When WC-type NNb is calculated with r2SCAN meta-GGA, the visible light transmission (VLT) at 10 nm film thickness is 28 %, the plasmonic figure of merit −ε′/ε″ at 633 nm is 0.00, the reflectance (633 nm) is 43 % and the polarization contrast in reflectance at 633 nm is 8 points. We ran r2SCAN meta-GGA on Cu3O6Ru (R-3) and found that its visible light transmission (VLT) at 10 nm film thickness is 35 %, its plasmonic figure of merit −ε′/ε″ at 633 nm is 0.00, its reflectance (633 nm) is 45 %, its polarization contrast in reflectance at 633 nm is 5 points, its ⟨ε_2^inter⟩ (λ = 800–2500 nm) is 16.7 and its average 700–1350 nm optical absorption per particle volume for a small spherical nanoparticle in water is 6.2 μm² per μm³.